Calculated properties

Compound & Space group & System & Functional & Remark & Result \\
\hline
tetragonal Fr3LuF6 & I4/m & neutral F vacancy (VF) (4-fold site), 30-atom cell & DFT (PBEsol) & - & net spin magnetisation per cell 0.926 Bohr magnetons; largest atomic spin magnetic moment 0.032 Bohr magnetons \\
NbTe2 & - & Fe-for-Nb substitution (FeNb) in a sheet, 1 in 12 & r2SCAN meta-GGA & doubtful: the moment doesn't fit the electron count, so bands are partly filled on this k-mesh & net spin magnetisation per cell 8.817 Bohr magnetons; largest atomic spin magnetic moment 2.429 Bohr magnetons \\
monoclinic LaVO4 & - & Hf-for-vanadium substitution (Hf_V), 1 in 4 & r2SCAN meta-GGA & - & net spin magnetisation per cell 1 Bohr magnetons; largest atomic spin magnetic moment 0.664 Bohr magnetons \\
monoclinic LiYW2O8 & P2/c & neutral W-on-Y antisite defect (WY), 48-atom cell & r2SCAN+D3(BJ) & - & net spin magnetisation per cell 3 Bohr magnetons \\